Compound; System; Method; Remark; Result
clean Sc2O3(111) slab with the bixbyite structure; top Sc atom (originally bonded to 5 O) carrying 2 hfac (the surface has 2 H on its O atoms), 1.67 nm² slab cell; r2SCAN+rVV10; a state may be metastable; "Bader charge of the Sc atom 2.09 e; total Bader charge of the ligands -1.70 e; outward displacement of the Sc atom 0.11 Å; length of the Sc atom's shortest bond to the surface 1.96 Å; number of the Sc atom's remaining bonds to the surface 4"
H-covered AlN(0001); neutral Sc atom on Al's site, H on three top atoms in four, 1.00 nm² cell; r2SCAN+rVV10; includes a rearrangement of the surface; "Bader charge of the Sc atom (in the top atomic layer (a covered site)) 1.96 e; Bader charge of the Sc atom (in the top atomic layer (a threefold site)) 1.94 e; Bader charge of the Sc atom (in the third atomic layer) 1.88 e; Bader charge of the Sc atom (in the fifth atomic layer) 1.89 e"